Computed values

We ran DFT-LDA on trigonal La2SeS2 in P-3m1, no. 164 (compare: structure) and found that its V_0 (LDA) is 26.21 Å³ per atom and its E_f (LDA) is -2.171 eV per atom.

We ran DFT (r2SCAN) on tetragonal Pd2Y5Sb in I4/mcm, no. 140 and found that its mean atomic volume is 25.7 Å³ per atom.

We ran DFT (r2SCAN) on trigonal Be2CaP2 in P-3m1, no. 164 and found that its mean atomic volume is 16.0 Å³ per atom.

When orthorhombic VO2 in Amm2, no. 38 is calculated with r2SCAN+U, the formation energy from the elements is -2.46 eV per atom. As measured, VO2 (P21/c) has a formation enthalpy of -713 kJ/mol (298 K).

When CaMn(SeO3)2 in Pc is calculated with r2SCAN+U, the mean atomic volume is 13.7 Å³ per atom.

When MnCuAl in I4mm is calculated with DFT (r2SCAN), the mass per unit volume is 5.95 g/cm³, the E_hull (compound itself excluded from the hull) is 77 meV atom⁻¹, the cohesive energy is 3.75 eV per atom and the DOS at the Fermi level is 0.46 per eV per atom.

When rhombohedral NiLaO3 is calculated with r2SCAN+U, the magnetic moment per atom is 0.20 Bohr magnetons per atom.

We ran DFT (r2SCAN) on tetragonal SnCsI2Cl in P4/mmm, no. 123 and found that its formation energy from the elements is -1.24 eV per atom.

When tetragonal TaLiOF4 in P4/n, no. 85 is calculated with hybrid DFT (HSE06), the theoretical E_g (direct) is 6.54 eV.

When SrCoScO5 in C2/c is calculated with r2SCAN+U, the formation energy from the elements is -2.25 eV per atom.

When hexagonal BaNaP in P-62m, no. 189 is calculated with DD-RSH-CAM with spin-orbit coupling, the theoretical bandgap is 1.73 eV.

When tetragonal Ca2BaBN3 in P4/mmm, no. 123 is calculated with DFT (r2SCAN), the magnetic moment per atom is 0.00 Bohr magnetons per atom.

We ran DFT (PBE) on hexagonal PdUP in P6_3/mmc, no. 194 and found that its mean atomic volume is 19.1 Å³ per atom.

We ran hybrid DFT (HSE06) on monoclinic RuPS in P2_1/c, no. 14 and found that its theoretical E_g (direct) is 1.84 eV.

We ran hybrid DFT (HSE06) on monoclinic LiBeCO3F in Cc, no. 9 and found that its theoretical bandgap is 8.10 eV.

When trigonal MoTaC in P31m, no. 157 is calculated with DFT (r2SCAN), the bulk modulus is 299 GPa.